Computed values

| Crystal | Symmetry | System | Method | Remark | Result |
|---|---|---|---|---|---|
| CrB4 | Immm | - | PET-OMAD-S (machine-learned potential) | without LO-TO splitting | top zone-centre optical mode 932 cm⁻¹ |
| La6IrO12 | R-3, #148 | - | HSE06 | - | lattice parameter a 10.28 Å; c-axis lattice parameter 9.903 Å; ρ 6.694 g/cm3; mean nearest-neighbour (NN) spacing 2.185 Å; shortest center-to-vertex distance in the La coordination polyhedron 2.326 Å; maximum first-shell bond length around lanthanum 2.759 Å |
| HfGa7 | Fm-3m, #225 | - | rev-vdW-DF2 | - | DOS within ~0.2 eV of EF 0.486 states/eV per atom |
| ScFeGa5 | P4/mmm, #123 | - | HISS | - | mean atomic volume 15.7 Å³ per atom |
| Ca4SbCl5 | Immm, #71 | - | r2SCAN | - | harmonic mean of the directional hole effective masses 0.566 mₑ |
| ScSbSe | P4/nmm, #129 | uniaxially strained by +3% along [001] | HSE06 | - | lowest optical phonon frequency at Γ (imaginary shown as negative) 48.20 cm⁻¹ |
| In2GaAlSb4 | I-4, #82 | - | PET-MAD-S 1.6 (machine-learned potential) | - | mean atomic volume 32.0 Å³ per atom |
| Li3YSb2 | P-3m1, #164 | - | HSE06 | - | calculated band gap Eg 0.19 eV |
| BaZn2AlSn | Fmm2, #42 | - | PBEsol | - | DOS within ~0.4 eV of EF 0.340 states/eV per atom |
| K3H2F | Immm, #71 | - | LDA | doubtful: it includes the strain energy of another functional's geometry | formation energy -1.17 eV/atom |
| Ac4N2O2BrCl | Cm | - | PBEsol | - | formation energy -2.39 eV/atom |
| Lu2InSn3O6 | C2/m, #12 | - | r2SCAN | - | DOS within ~0.4 eV of EF 0.124 states/eV per atom |